Simulation summary

Q: What does r2SCAN+rVV10 give for the (011) surface of FeTa2S6 [Cm] (NSP calculation) (remark: may be polar)?
A: The E_surf is 0.81 J m-2.

Task: estimate the r2SCAN result for the (10-14) surface of MgZnSeS [R3m].
Answer: E_surf 0.74 J m-2

Q: What does r2SCAN+rVV10 give for the (113) surface of mercury(II) bromide iodide (HgIBr) [Cmc2_1]?
A: The E_surf is 0.16 J m-2.

Q: What does r2SCAN give for the (10-10) surface of Ba3SrSb2O9 [P6_3/m]?
A: The E_surf is 1.02 J m-2.